am-InGaZnO4, O atom (bonded to 1 In and 3 Zn; 3.61 Å from the defect) at an O vacancy holding one H (charge -1; as H on metal; the missing O was bonded to 2 Ga and 1 Zn; nearest metals Ga at 1.6 Å, Zn at 1.6 Å, Ga at 1.9 Å, Zn at 3.6 Å and Ga at 3.8 Å) by DFT-r2SCAN (remark: not checked against measurements; a learned potential made the glass; metals trap two of the electrons, and in HSE06 such forms are almost never as stable as charge +1; includes a lasting rearrangement of the glass; without the cell's charged background, about 0.2 eV higher per unit of positive charge; with the core hole its sign may differ) → O 1s binding energy shift in the initial-state approximation, relative to the O mean in the pristine film 0.23 eV, initial-state contribution to the O 1s binding energy shift, referenced to the same atom with no defect present -0.05 eV